DFT results

Calculations on orthorhombic Ag6Au2Sb (space group Immm) with r2SCAN meta-GGA yield a calculated VBM–CBM gap of 0.00 eV. With r²SCAN+U, we obtain for Ruddlesden-Popper K3Cu2F7 a calculated VBM–CBM gap of 1.87 eV. With GW (G0W0 from r²SCAN), we obtain for CoMoTeO6 (space group P21212) a calculated VBM–CBM gap of 3.09 eV. With HSE06 hybrid DFT, we obtain for orthorhombic NaLiMnCl4 (space group Imma) a calculated VBM–CBM gap of 5.22 eV. Calculations on triclinic Li4SnP6O18 (space group P1) with r2SCAN meta-GGA yield a calculated VBM–CBM gap of 5.04 eV. With HSE06 hybrid DFT, we obtain for NaTbSi2O6 (space group P21/c) (remark: 4f levels left out) a calculated VBM–CBM gap of 6.51 eV. Calculations on monoclinic NpO2Cl (space group P21/m) with HSE06 hybrid DFT yield a calculated VBM–CBM gap of 2.89 eV. With r²SCAN+U, we obtain for monoclinic Na2InCrO4 (space group P2/m) a calculated VBM–CBM gap of 3.12 eV. Calculations on monoclinic Na3Cr2TiS6 (space group C2/m) with HSE06 hybrid DFT yield a calculated VBM–CBM gap of 2.05 eV. Calculations on tetragonal Rb2BaSnSe4 (space group I-42m) with HSE06 hybrid DFT yield a calculated VBM–CBM gap of 2.80 eV. With HSE06 hybrid DFT, we obtain for orthorhombic CoNiP (space group Pnma) a calculated VBM–CBM gap of 0.00 eV. With HSE06 hybrid DFT, we obtain for monoclinic dysprosium iodate (space group P21/c) (remark: 4f levels left out) a calculated VBM–CBM gap of 5.02 eV. Calculations on Cs2PuBr6 (space group Fm-3m) with r²SCAN+U yield a calculated VBM–CBM gap of 1.30 eV. With r2SCAN meta-GGA, we obtain for rhombohedral Mg4Pd2Ag (space group R-3m) a calculated VBM–CBM gap of 0.00 eV. With r2SCAN meta-GGA, we obtain for rhombohedral LaNiIr2 (space group R-3m) a calculated VBM–CBM gap of 0.00 eV. With HSE06 hybrid DFT, we obtain for monoclinic Cs2AcScSe4 (space group P2/m) a calculated VBM–CBM gap of 2.50 eV.